formula, symmetry, case, method, result
CaAg4P2, Cmmm, at 2.5 GPa, DFT-r2SCAN, longest center-to-vertex distance in the Ag coordination polyhedron 2.907 angstrom; volumetric strain -2.679 %
Ag₃As₁₁, Cm, +1% biaxial strain parallel to (001), DFT-HSE06, longest center-to-vertex distance in the Ag coordination polyhedron 2.778 angstrom